## alpha-Al2O3 in R-3c, No. 167, C_Al–N_O pair, charge +1, spin 1/2, about C1 symmetry, nucleus: C with 2 O at 1.31 Å and 1 N at 1.33 Å, part of the defect, 1.33 Å from the atom with the most spin
DD-PBE0 on HSE06 geometries results
remark: this charge is never the stable one
isotropic HFCC for ¹³C: -29.0 MHz
b(¹³C) (where A∥ = a + 2b): 2.35 MHz
Voronoi spin population of the atom: 0.009 electrons

## amorphous Si3N4 with 4.3 NH2 and 4.3 NH per nm², carrying the product of Ru(chd)(CO)3 → Ru(chd)(CO)2* + CO, reaction Ru(chd)(CO)2* + H2 → Ru(chd)(CO)2(H2) (which leaves the surface), in-plane cell area 1.16 nm², pressure of the gas 10 Pa
transition-state theory on optB88-vdW//r2SCAN+rVV10 results
remark: not checked against measurements; its edge-sharing tetrahedra may be unusually reactive; one patch of a glass that a learned potential made; the slab has a lower form
common logarithm of the net per-site reaction rate in s⁻¹ at 150 °C, competition from other reactions ignored: -4.0
common logarithm of the net per-site reaction rate in s⁻¹ at 250 °C, competition from other reactions ignored: -2.4
common logarithm of the net per-site reaction rate in s⁻¹ at 350 °C, competition from other reactions ignored: -1.3
common logarithm of the net per-site reaction rate in s⁻¹ at 450 °C, competition from other reactions ignored: -0.5

## a-Ga2O3, Ga atom (bonded to 5 O; 2.49 Å from the defect) at interstitial H (charge -1; as H on metal; nearest metals Ga at 1.6 Å, Ga at 1.7 Å, Ga at 2.5 Å, Ga at 2.6 Å and Ga at 3.2 Å)
DFT (r2SCAN) results
remark: not checked against measurements; a learned potential made the glass; usually not the lowest form at this charge; without the cell's charged background, about 0.2 eV higher per unit of positive charge; with the core hole its sign may differ
ΔE_B(Ga 1s, initial state) with respect to the pristine-film Ga average: 0.51 eV
initial-state Ga 1s core-level shift (CLS) from the same atom's binding energy in the pristine structure: -0.41 eV

## Au2TiAl in Fm-3m, No. 225
DFT (r2SCAN) results
remark: not checked against measurements; the lattice has imaginary phonons at 295 K in one or more functionals
PDOS_Ti-s(E_F)/ΣPDOS(E_F): 3 %
Ti p contribution to the projected density of states at the Fermi level: 1 %
PDOS_Ti-d(E_F)/ΣPDOS(E_F): 66 %
PDOS_Al-s(E_F)/ΣPDOS(E_F): 1 %
Al p contribution to the projected density of states at the Fermi level: 12 %
PDOS_Au-s(E_F)/ΣPDOS(E_F): 4 %

## wurtzite GaN in P63mc, vacancy of Ga next to a vacancy of N, charge -1, spin 1/2, about C1 symmetry, nucleus: Ga with 4 N at 1.85 to 1.98 Å, 3.87 Å from the atom with the most spin
r2SCAN on HSE06 geometries results
remark: the isotropic part lacks core polarization; in a test radical the isotropic part was over 25% off the all-electron value
⁶⁹Ga isotropic hyperfine coupling: -13.7 MHz
⁶⁹Ga anisotropic hyperfine parameter b (A∥ = a + 2b): 0.28 MHz

## aqueous acid attack by H3O⁺ on cluster-modeled SiCN (Si(NH2)3-N(CH3)SiH3) with hydrolytic Si-N bond rupture, 3 additional explicit water molecules, 1 M etchant, associative mechanism
ωB97M-V/SMD//B3LYP-D4 results
remark: this method missed its lab check; the change with temperature is unreliable; probably overstates the barrier, as another protonated group would leave first; ωB97M-V's Si-N barriers are far below those from measured etch rates
activation free energy at 80 °C (largest rise from the reactants or any earlier minimum): 71.3 kJ mol⁻¹
per-bond log10 TST rate (rate in s⁻¹) for 1 M etchant at T = 80 °C: 2.3
activation free energy at 160 °C (largest rise from the reactants or any earlier minimum): 73.8 kJ mol⁻¹
per-bond log10 TST rate (rate in s⁻¹) for 1 M etchant at T = 160 °C: 4.1

## a-InGaZnO (In:Ga:Zn = 3:1:2), O atom (bonded to 2 In and 1 Zn; 3.23 Å from the defect) at interstitial H (charge +1; as a hydroxyl; nearest metals Zn at 2.3 Å, Zn at 2.3 Å, Zn at 2.5 Å, In at 2.6 Å and In at 2.7 Å)
DFT (r2SCAN) results
remark: such values missed their lab check; a learned potential made the glass
oxygen-17 quadrupolar coupling C_Q: 4.64 MHz
η_Q: 0.42

## substitutional N at the O site in a-InGaZnO with In:Ga:Zn = 4:1:1, at an O site with original In–O bond lengths of 2.11, 2.11 and 2.11 Å
DFT (r2SCAN) results
remark: a learned potential made the glass; not checked against measurements, and a related check on crystals missed; the RPA puts such levels lower in energy; one site in one model; may include the glass's own relaxation
(-1/+1) thermodynamic transition level below the conduction band edge: 0.86 eV